Crystal; Symmetry; Case; Theory; Remark; Result
(110)-oriented CoHfRuSc surface; F4̄3m, no. 216; film thickness 6.7 Å; r2SCAN; -; WF 4.2 eV
(001)-oriented Mo₆Ta₅W surface; Immm, no. 71; film thickness 20.3 Å; r2SCAN; -; WF 4.6 eV
I₄Li₂Mg; Cmmm, no. 65; neutral antisite I on the Mg sublattice, supercell of 42 atoms; r2SCAN; doubtful; maximum atom-resolved spin moment 1.160 Bohr magnetons
ordered Ga₀.₅Al₀.₅P₀.₂₅As₀.₇₅; Pmm2, no. 25; Sb dopant on an As site (site 1 of 2), substituted fraction x = 1/12; N12-SX; -; "calculated maximum bandgap in the neighbourhood of the Fermi energy 1.861 eV; calculated gap between the highest occupied and lowest unoccupied levels 1.861 eV"
3R-CuO₂Sc; -; Sn dopant on a Sc site, substituted fraction x = 1/13; r2SCAN; -; "length of lattice vector a 3.234 Å; c lattice constant 17.06 Å; mean dopant–neighbour distance over the 6 closest atoms 2.215 Å; ΔV_atom/V_atom 1.268 %"
C₇Cr₃Mo₃N₅W₆; P1, no. 1; -; PBEsol+DMFT; -; calculated bandgap 0.0 eV
(110)-oriented GeNiV surface; P2₁/m, no. 11; film thickness 11.3 Å; r2SCAN; -; surface energy per unit area 2.2 J m⁻²
(010)-oriented ordered Mg₀.₄Zn₀.₆S₀.₈Se₀.₂ surface; Cm, no. 8; film thickness 7.8 Å; HISS+SOC; -; ionisation energy 7.2 eV